Calculated properties

## Sr₂Ti₃O₈ (C2/m, #12), gap: HSE06, wavelength: 589, thickness: 500
DFT (r2SCAN) results
computed Kane energy at the minimum direct band gap: 0.00 eV

## SrYScTe₄ (Pnma, #62)
DFT (r2SCAN) results
computed Kane energy at the minimum direct band gap: 0.00 eV

## ScAlN2 (Pna21)
DFT (r2SCAN) results
computed Kane energy at the minimum direct band gap: 0.07 eV

## BiScSe3 (Pnma), gap: HSE06, wavelength: 589, thickness: 500
r²SCAN+rVV10 results
computed Kane energy at the minimum direct band gap: 0.14 eV

## Zn3CoFe8O16 (P-4m2)
r²SCAN+U results
computed Kane energy at the minimum direct band gap: 0.00 eV
computed optical absorption edge minus bandgap: 1.00 eV
birefringence Δn at 589 nm: 0.029
index of refraction at 589 nm: 2.50

## ordered Mg₀.₂₅Zn₀.₇₅Se (I4̄2m, #121)
r²SCAN+rVV10 results
computed Kane energy at the minimum direct band gap: 12.44 eV

## LaCrOSe2 (Pnma)
DFT (r2SCAN) results
computed Kane energy at the minimum direct band gap: 1.84 eV

## MgNi₄O₈ (R3̄m, #166), gap: HSE06, wavelength: 589, thickness: 200
r²SCAN+U results
computed Kane energy at the minimum direct band gap: 0.00 eV

## Dy₂VO₅ (P2₁/c, #14)
r²SCAN+U results
remark: 4f levels left out
computed Kane energy at the minimum direct band gap: 0.00 eV
computed optical absorption edge minus bandgap: 0.17 eV
birefringence Δn at 589 nm: 0.138
index of refraction at 589 nm: 2.21

## chalcopyrite MgSiP₂ (I4̄2d, #122)
r²SCAN+rVV10 results
computed Kane energy at the minimum direct band gap: 0.00 eV

## Sr2Hf3O8 (C2/m), gap: HSE06, wavelength: 589, thickness: 500
DFT (r2SCAN) results
computed Kane energy at the minimum direct band gap: 0.33 eV

## NaInO₂ (R3̄m, #166)
DFT (r2SCAN) results
computed Kane energy at the minimum direct band gap: 0.00 eV

## Cu₂MgGeTe₃S (Cm, #8), gap: G0W0, wavelength: 589, thickness: 30
DFT (r2SCAN) results
computed Kane energy at the minimum direct band gap: 0.85 eV

## ordered ZnSe₀.₂S₀.₈ (I4̄m2, #119)
DFT (r2SCAN) results
computed Kane energy at the minimum direct band gap: 6.82 eV

## zincite (ZnO)
DFT (r2SCAN) results
computed Kane energy at the minimum direct band gap: 3.21 eV

## CaMg₂N₂ (P3̄m1, #164), gap: HSE06, wavelength: 405, thickness: 500
DFT (r2SCAN) results
computed Kane energy at the minimum direct band gap: 4.03 eV

## CaSn(BO₃)₂ (R3̄, #148)
DFT (r2SCAN) results
computed Kane energy at the minimum direct band gap: 2.41 eV

## Sr(N3)2 (Fddd)
DFT (r2SCAN) results
computed Kane energy at the minimum direct band gap: 0.00 eV

## In₂Se₃ (P3̄m1, #164)
DFT (r2SCAN) results
computed Kane energy at the minimum direct band gap: 0.46 eV

## NdS₂ (P2₁/c, #14)
DFT (r2SCAN) results
remark: 4f levels left out
computed Kane energy at the minimum direct band gap: 0.00 eV

## La₄Ti₃O₁₂ (R3̄, #148)
DFT (r2SCAN) results
computed Kane energy at the minimum direct band gap: 0.23 eV

## ordered In₀.₅Al₀.₅S (P3m1, #156)
DFT (r2SCAN) results
computed Kane energy at the minimum direct band gap: 1.51 eV

## CuSbS₃ (R3̄, #148)
r²SCAN+rVV10 results
computed Kane energy at the minimum direct band gap: 0.00 eV

## ScAl3N4 (I-42m)
DFT (r2SCAN) results
computed Kane energy at the minimum direct band gap: 0.20 eV

## Sr₃TiO₅ (I4/mcm, #140)
DFT (r2SCAN) results
computed Kane energy at the minimum direct band gap: 0.00 eV

## Bi₂O₂Se (I4/mmm, #139)
DFT (r2SCAN) results
computed Kane energy at the minimum direct band gap: 5.88 eV

## Sr₂ZnSbP (Cmc2₁, #36)
r²SCAN+rVV10 results
computed Kane energy at the minimum direct band gap: 0.03 eV

## SrSn₃S₄ (Pm, #6)
DFT (r2SCAN) results
computed Kane energy at the minimum direct band gap: 1.76 eV

## Ag₂CuAsO₄ (P1, #1)
DFT (r2SCAN) results
computed Kane energy at the minimum direct band gap: 0.27 eV

## V4O7 (P-1), gap: HSE06, wavelength: 589, thickness: 100
r²SCAN+U results
computed Kane energy at the minimum direct band gap: 0.00 eV

## ThTa₂O₇ (C2/m, #12), gap: G0W0, wavelength: 589, thickness: 500
DFT (r2SCAN) results
computed Kane energy at the minimum direct band gap: 0.02 eV

## Ca₃Ga₂Ge₃O₁₂ (Ia3̄d, #230)
DFT (r2SCAN) results
computed Kane energy at the minimum direct band gap: 0.00 eV